[DFT-PBEsol] tetragonal Sn₂Si₃C₄Ge (space group #119): ΔHf = 0.41 eV per atom
[DFT (LDA)] rhombohedral Ag₃NiMg₂ (space group #166): ΔHf = -0.06 eV per atom
[DFT-HSE06] IrAsTe (space group P213): ΔHf = -0.64 eV per atom
[DFT-HSE06] tetragonal Mo₅V₂Ta (space group #139) (remark: doubtful: it includes the strain energy of another functional's geometry): ΔHf = -0.12 eV per atom
[MACE-MPA-0 (machine-learned potential)] SnHfO3 (space group R3m): ΔHf = -2.70 eV per atom
[PET-OMat-S (machine-learned potential)] trigonal Mn₃Cd₃S₂Se₄ (space group #164) (remark: not the ground state): ΔHf = -0.44 eV per atom
[r2SCAN+SOC] Ba2AuSi (space group R3m): ΔHf = -0.60 eV per atom
[rev-vdW-DF2] monoclinic NbTeSe₄ (space group #15): ΔHf = -0.34 eV per atom
[PET-MAD-S 1.6 (machine-learned potential)] cubic Li₈PoTe₃ (space group #221): ΔHf = -1.16 eV per atom
[OFR2] rhombohedral LaNaTe₂ (space group #166): ΔHf = -1.53 eV per atom
[DFT-PBEsol] tetragonal CuScOS (space group #129): ΔHf = -1.97 eV per atom
[DFT-r2SCAN] rhombohedral NbAu₃Se₃Te (space group #160): ΔHf = -0.37 eV per atom